Computed values

Compound & Space group & Method & Result \\
\hline
LiPtIO$_{6}$ & P-31c & r²SCAN & electrons per atom (filled shells, Pt 5d) 7.6; band centre from the valence band top (filled shells, Pt 5d) -3.62 eV; electrons per atom (filled shells, I 5p) 1.5; band centre from the valence band top (filled shells, I 5p) -6.91 eV; electrons per atom (filled shells, O 2p) 4.9; band centre from the valence band top (filled shells, O 2p) -3.38 eV \\
PbBiNpO6 & P42nm & r2SCAN + spin-orbit coupling & valence spin splitting 1 meV; valence spin splitting coefficient α 0.06 eV Å; conduction spin splitting 2 meV \\
Ba3Mn2WO9 & P-3m1 & r2SCAN+U & plasma frequency 0.76 eV; rms Fermi velocity 3.45 ×10⁵ m/s; resistivity times mean free path 318 ×10⁻¹⁶ Ω m²; lowest plasma frequency 0.48 eV; highest plasma frequency 0.86 eV; resistivity times mean free path along best axis 248 ×10⁻¹⁶ Ω m² \\
SrRuAsF & P4/nmm & r²SCAN & calculated band gap 0.00 eV \\
Sr2MgAu3Ge4 & P-4m2 & r²SCAN & field gradient Vzz (Sr) 3.36 ×10²¹ V/m²; field gradient's asymmetry (Sr) 0.09; quadrupole coupling size (Sr) 24.7 MHz; highest NQR line (Sr) 4.12 MHz; field gradient Vzz (Mg) -0.80 ×10²¹ V/m²; field gradient's asymmetry (Mg) 0.00 \\
Gd$_{2}$YMg$_{3}$Rh$_{2}$Cu & Amm2 & r²SCAN & mean Bader basin volume (Gd) 19.6 Å³; mean Bader basin volume (Y) 17.0 Å³; mean Bader basin volume (Mg) 8.1 Å³; mean Bader basin volume (Rh) 35.3 Å³; mean Bader basin volume (Cu) 37.1 Å³ \\
Y$_{6}$Se$_{5}$S & C2/m & r²SCAN & resistivity times mean free path along worst axis 46.0 ×10⁻¹⁶ Ω m² \\
Ca3Ir4Al7 & C2/m & r²SCAN & shear modulus 42.5 GPa; Young's modulus 112 GPa; Poisson ratio 0.31; density 7.01 g/cm³; hydrostatic bulk modulus 100 GPa; universal anisotropy index 0.23 \\